Computed values

SrBe2P2 (space group I4/mmm) by TM -> E_f -0.73 eV/atom